Calculated properties

Crystal, Space group, Case, Functional, Ionisation energy [eV]
Na3Sr2CaSb2Bi, Amm2, "(010) surface, 13.9 Å film", vdW-DF2, 3.12
In2ScN3(0 1 0), #71, slab thickness = 11.6 Å, GGA-PBEsol, 4.22
Al3InPAs3(11-20), #160, slab thickness = 4.1 Å, HSE, 6.09
SnCdPb2Se4(11-20), #160, slab thickness = 10.5 Å, HSE, 5.01
TeSe(1 0 0), #19, slab thickness = 9.5 Å, r²SCAN, 5.02
AlGa2NAs2(0 1 0), #8, slab thickness = 3.7 Å, r²SCAN, 5.80
Cs2N3Br(1 0 0), #127, slab thickness = 12.5 Å, HSEsol, 5.78
ZnCaOS(11-20), #186, slab thickness = 9.3 Å, r²SCAN, 5.32